- 4H-CSi (P6$_3$mc), In$_{Si}$ center, 4H structure, h site of the Si sublattice, defect charge -1, scattering by free carriers omitted, mean over directions: r2SCAN + T-matrix and Boltzmann transport (remark: this method missed its lab check on dopants that give free carriers; the defect's scattering is probably a little low; rough, as it's largely extrapolated to long waves) κ$_L$ at room temperature with 1 × 10²¹ defects/cm³ 59.0 W/(m·K)